DFT results

zinc-blende BP in F-43m, interstitial Co, charge +1, 2 unpaired electrons, no free-carrier scattering, 1e20 defects/cm³ | HSE06 (partly with r²SCAN force constants) + T-matrix and Boltzmann transport (remark: the same calculation in r2SCAN missed its lab check on dopants that give free carriers; leaves out scattering by the defect's spin or reorientation; from a small supercell, whose images affect the defect strongly) | mean phonon-defect scattering rate at 1.5 THz (force-constant perturbation only): 0.012 ns⁻¹ | mean phonon-defect scattering rate at 2 THz (force-constant perturbation only): 0.038 ns⁻¹ | mean phonon-defect scattering rate at 3 THz (force-constant perturbation only): 0.20 ns⁻¹ | mean phonon-defect scattering rate at 4 THz (force-constant perturbation only): 0.72 ns⁻¹ | mean phonon-defect scattering rate at 6 THz (force-constant perturbation only): 6.9 ns⁻¹ | mean phonon-defect scattering rate at 8 THz (force-constant perturbation only): 45 ns⁻¹
4H-SiC in P63mc, Ca on C's site, 4H polytype, hexagonal (h) C site, charge +3, 1 unpaired electron, Ca relaxed off the site, no free-carrier scattering, 1e20 defects/cm³ | HSE06 (partly with r²SCAN force constants) + T-matrix and Boltzmann transport (remark: the same calculation in r2SCAN missed its lab check on dopants that give free carriers; the defect's scattering is probably a little low; leaves out scattering by the defect's spin or reorientation; rough, as its electronic state depends on the k-points) | mean phonon-defect scattering rate at 2 THz (force-constant perturbation only): 2.8 ns⁻¹ | mean phonon-defect scattering rate at 3 THz (force-constant perturbation only): 230 ns⁻¹ | mean phonon-defect scattering rate at 4 THz (force-constant perturbation only): 58 ns⁻¹ | mean phonon-defect scattering rate at 6 THz (force-constant perturbation only): 140 ns⁻¹ | mean phonon-defect scattering rate at 8 THz (force-constant perturbation only): 210 ns⁻¹ | mean phonon-defect scattering rate at 12 THz (force-constant perturbation only): 190 ns⁻¹